DFT results

r²SCAN run on Cu (Fm-3m, #225), decohesion at a (111) layer of rhenium atoms substituting for copper, 4.52 Re atoms/nm² (1 per 4 primitive surface cells), charge-neutral supercell, cleaved between atomic layers 2.06 Å apart (remark: this method missed its lab check) finished: change in the relaxed work of separation per Re atom (its segregation energy from the crystal to the new surface, negative if it embrittles) = 0.39 eV, relative change in the relaxed work of separation (from the pure crystal's) = 9.0 %